DFT results

crystal  system  functional  remark  result
Cl segregated at the Σ9 (221)[1-10] symmetric tilt grain boundary in fcc Ir  one solute atom per 0.89 nm²  PBEsol  only its sign in r2SCAN was checked against measurements  Rice-Wang embrittlement energy per solute atom, signed negative for embrittlers and positive for cohesion enhancers, solute at its lowest-energy site on either fracture surface -4.78 eV
Cu on the Al site at the coincidence interface between RuAl(110) and Ti-terminated TiN(111)  one solute atom per 1.64 nm², matched at 13:21 surface cells, rotated by 11.3°, TiN strained by 1.7% and -1.2%  RPBE  the same calculation in r2SCAN missed its lab check; an idealized interface, with no sites tried inside the TiN; the conductor would break within itself first  Rice-Wang strengthening energy per solute atom (positive = strengthening, negative = embrittling), solute remaining on the TiN surface 1.30 eV